Simulation summary

| compound | space group | functional | energy relative to the fluorite phase [meV/atom] |
|---|---|---|---|
| vanadium dioxide | I41/amd | PET-OMat-S (machine-learned potential) | -154.5 |